First-principles data

Compound, Space group, Functional, Result
tetragonal B2Ru5VZr2, P4/mbm, r2SCAN meta-GGA, B 2p PDOS per atom integrated over occupied states 2.4; occupied B 2p band center relative to the Fermi level -4.07 eV
K2Ni3Te4, Fmmm, r²SCAN+rVV10, Te 5p PDOS per atom integrated over occupied states 4.6; DOS-weighted average of E − E_VBM over occupied Te 5p states -3.51 eV
trigonal AgAuBa6Rh, P-31c, r2SCAN meta-GGA, Ba 5p PDOS per atom integrated over occupied states 6.0; occupied Ba 5p band center relative to the Fermi level -14.35 eV; Rh 4d PDOS per atom integrated over occupied states 9.1; occupied Rh 4d band center relative to the Fermi level -1.85 eV; Ag 4d PDOS per atom integrated over occupied states 9.9; occupied Ag 4d band center relative to the Fermi level -4.97 eV
hexagonal BaCuNiSi, P-6m2, r2SCAN meta-GGA, Ba 5p PDOS per atom integrated over occupied states 6.0; occupied Ba 5p band center relative to the Fermi level -14.03 eV; Ni 3d PDOS per atom integrated over occupied states 9.0; occupied Ni 3d band center relative to the Fermi level -1.79 eV; Cu 3d PDOS per atom integrated over occupied states 9.7; occupied Cu 3d band center relative to the Fermi level -3.52 eV
tetragonal AuPd6V, P4/mmm, r2SCAN meta-GGA, V 3d PDOS per atom integrated over occupied states 3.6; occupied V 3d band center relative to the Fermi level -2.16 eV; Pd 4d PDOS per atom integrated over occupied states 9.3; occupied Pd 4d band center relative to the Fermi level -2.74 eV; Au 5d PDOS per atom integrated over occupied states 9.7; occupied Au 5d band center relative to the Fermi level -4.04 eV
Nb6Ni16Ge7, Fm-3m, r2SCAN meta-GGA, Nb 4d PDOS per atom integrated over occupied states 4.3; occupied Nb 4d band center relative to the Fermi level -2.72 eV; Ni 3d PDOS per atom integrated over occupied states 8.9; occupied Ni 3d band center relative to the Fermi level -2.35 eV; Ge 4s PDOS per atom integrated over occupied states 1.3; occupied Ge 4s band center relative to the Fermi level -10.40 eV
Zn3Al2, R-3m, r2SCAN meta-GGA, Zn 3d PDOS per atom integrated over occupied states 10; occupied Zn 3d band center relative to the Fermi level -7.96 eV; Al 3p PDOS per atom integrated over occupied states 2.7; occupied Al 3p band center relative to the Fermi level -4.56 eV
beta1-potassium hexafluorouranate(IV), -, r²SCAN+U, K 3p PDOS per atom integrated over occupied states 6.0; DOS-weighted average of E − E_VBM over occupied K 3p states -12.00 eV; U 6d PDOS per atom integrated over occupied states 1.1; DOS-weighted average of E − E_VBM over occupied U 6d states -5.29 eV; U 5f PDOS per atom integrated over occupied states 2.5; DOS-weighted average of E − E_VBM over occupied U 5f states -0.96 eV
monoclinic CdF6KRb2, P21/c, r2SCAN meta-GGA, F 2p PDOS per atom integrated over occupied states 5.7; occupied F 2p band center relative to the Fermi level -1.57 eV
tetragonal Au8GaZn5, I-4, r2SCAN meta-GGA, Ga 4p PDOS per atom integrated over occupied states 2.5; occupied Ga 4p band center relative to the Fermi level -3.92 eV
La3Ni2Sn4, C2/m, r2SCAN meta-GGA, La 5d PDOS per atom integrated over occupied states 2.1; occupied La 5d band center relative to the Fermi level -1.91 eV; La 4f PDOS per atom integrated over occupied states 0.2; occupied La 4f band center relative to the Fermi level -1.21 eV; Ni 3d PDOS per atom integrated over occupied states 8.9; occupied Ni 3d band center relative to the Fermi level -1.43 eV
orthorhombic BaGe4Rh2S6, Pbca, r2SCAN meta-GGA, Ge 4p PDOS per atom integrated over occupied states 2.2; S 3p PDOS per atom integrated over occupied states 4.6; DOS-weighted average of E − E_VBM over occupied S 3p states -2.84 eV